Calculations on Ge(Bi) in ScTl2BiS4 (space group No. 10) (1/4 substitution) with HSE (remark: doubtful: it includes the strain energy of another functional's geometry) yield a substitution energy of 1.09 eV.
Calculations on Li substituting for Pd (site 1 of 2) in Fe5PtPd4 (space group P4/mmm) (25% Li) with GGA-PBEsol yield a near-Fermi-level density of states (DOS, window half-width ≈ 0.4 eV) of 0.787 states/eV per atom, a near-EF spin polarization of -54.26 %, a net magnetic moment of the simulation cell (spin only) of 15.22 Bohr magnetons and a maximum site-projected spin moment of 2.937 Bohr magnetons.
Calculations on neutral Sr(i) in SrMg2Sn2 (space group No. 129) (supercell of 30 atoms) with SG4 yield a near-Fermi-level density of states (DOS, window half-width ≈ 0.4 eV) of 0.230 states/eV per atom.
With GGA-PBEsol, we obtain for a (100)-oriented surface of Cu2Sb-type MnAlGe (space group No. 129) (7.7 Å thin film) a work function Φ of 4.66 eV.
Calculations on a (100)-oriented surface of Fe2Co3Ni4 (space group No. 12) (10.0 Å thin film) with HSE yield a near-Fermi-level density of states (DOS, window half-width ≈ 0.2 eV) of 0.205 states/eV per atom, a near-EF spin polarization of 10.61 % and a maximum site-projected spin moment of 3.341 Bohr magnetons.
With HSE, we obtain for Nb6Mo5Co (space group Immm) (remark: doubtful: it includes the strain energy of another functional's geometry) a heat of formation of -0.08 eV per atom.
Calculations on a (010)-oriented surface of In2ZrTe3 (space group No. 12) (19.2 Å thin film) with vdW-DF3-opt2 yield a calculated energy band gap of 0.00 eV.
With HSE, we obtain for the (10-10) surface of LaRuZn (space group P-62m) (6.0 Å film) a calculated energy band gap of 0.00 eV.
With PBEsol+D3(BJ), we obtain for a (010)-oriented surface of BaTeI (space group No. 71) (16.2 Å thin film) a conduction band minimum below the vacuum level of 3.67 eV.
With r²SCAN, we obtain for Sr4Ca6PdIr3 (space group No. 1) a heat of formation of -0.30 eV per atom.
Calculations on a (110)-oriented surface of cubic BAs (space group No. 216) (11.8 Å thin film) with LDA yield an E_vac − E_VBM of 5.36 eV.
With GGA-PBEsol, we obtain for Li(V) (7-fold site) in V5S4 (space group No. 87) (1/15 substitution) a substitution energy of 0.31 eV.
Calculations on Mg(Sn) in CaGa2Sn (space group No. 62) (1/8 substitution) with r²SCAN yield a near-Fermi-level density of states (DOS, window half-width ≈ 0.4 eV) of 0.240 states/eV per atom.
With GGA-PBEsol, we obtain for hexagonal C40 TiSi2 a near-Fermi-level density of states (DOS, window half-width ≈ 0.4 eV) of 0.426 states/eV per atom.
Calculations on a (110)-oriented surface of YHf4Co5 (space group No. 123) (8.9 Å thin film) with GGA-PBEsol yield a specific surface energy of 1.72 J/m2.
With LDA, we obtain for a (10-10)-oriented surface of CdSnCl6 (space group No. 148) (9.0 Å thin film) (remark: doubtful: it includes the strain energy of another functional's geometry) a specific surface energy of 0.25 J/m2.
With GGA-PBEsol, we obtain for a neutral O vacancy (site 3 of 5) in BaUSi2O8 (space group Cmcm) (24-atom cell) a net magnetic moment of the simulation cell (spin only) of 2 Bohr magnetons.
With r2SCAN+SOC, we obtain for vanadium on the niobium site in Nb3Ru (space group No. 223) (1/24 substitution) a near-Fermi-level density of states (DOS, window half-width ≈ 0.4 eV) of 0.710 states/eV per atom.
Calculations on a (100)-oriented surface of SrMgPdGe2 (space group No. 119) (8.6 Å thin film) with r²SCAN yield a specific surface energy of 1.04 J/m2.
Calculations on a (101)-oriented surface of Cu2ZrF8 (space group No. 97) (4.7 Å thin film) with SevenNet-l3i5 (machine-learned potential) yield a specific surface energy of 0.32 J/m2.
With LDA, we obtain for Sc4RhNi2 (space group No. 166) a near-Fermi-level density of states (DOS, window half-width ≈ 0.2 eV) of 0.629 states/eV per atom.
Calculations on neutral V(O) (next to 2 Ge and 1 Sn) in SnGe2SiO8 (space group No. 10) (48-atom cell, chemical potentials of the pure elements) with SevenNet-l3i5 (machine-learned potential) yield an E_f of 3.84 eV.
With vdW-DF3-opt2, we obtain for I(Se) in Cu2HgGeS2Se2 (space group No. 5) (1/8 substitution) (remark: doubtful: it includes the strain energy of another functional's geometry) a substitution energy of 0.49 eV.
Calculations on the (010) surface of YPtAg (space group Cmcm) (19.0 Å film) with GGA-PBEsol yield a near-Fermi-level density of states (DOS, window half-width ≈ 0.2 eV) of 0.445 states/eV per atom.
With r²SCAN, we obtain for KRb2Tl3I6 (space group No. 12) an elastic-constant Debye temperature TD of 104.2 K.
Calculations on Os(Fe) in VFeIrPt (space group No. 47) (1/8 substitution) with OFR2 (remark: doubtful: it includes the strain energy of another functional's geometry) yield a substitution energy of 0.47 eV.
Calculations on a neutral Mo vacancy in YZrMo4 (space group F-43m) (24-atom cell) with r2SCAN+D3(BJ)-ATM yield a near-Fermi-level density of states (DOS, window half-width ≈ 0.4 eV) of 0.950 states/eV per atom.
Calculations on MgAl2Nb6C3 (space group Cm) with LDA (remark: doubtful: it includes the strain energy of another functional's geometry) yield an energy relative to the composition-weighted average of MgNb2C and AlNb2C in their R3m forms of -3.555 meV atom⁻¹.
With PET-MAD-S 1.6 (machine-learned potential), we obtain for InSn3 (space group No. 187) a heat of formation of 0.19 eV per atom.
Calculations on the (110) surface of Mn5FeCo4 (space group P4/mmm) (7.9 Å film) with optPBE-vdW yield a magnetic moment per atom of 2.33 Bohr magnetons per atom.
Calculations on Mg substituting for Sn in SnGeSi10 (space group P3m1) (1 in 4) with r²SCAN yield a calculated ε(lowest unoccupied) − ε(highest occupied) of 0.000 eV.
Calculations on the (110) surface of FeZn (space group P4/mmm) (7.1 Å film) with r²SCAN yield a near-Fermi-level density of states (DOS, window half-width ≈ 0.2 eV) of 0.633 states/eV per atom, a near-EF spin polarization of -45.01 % and a maximum site-projected spin moment of 2.945 Bohr magnetons.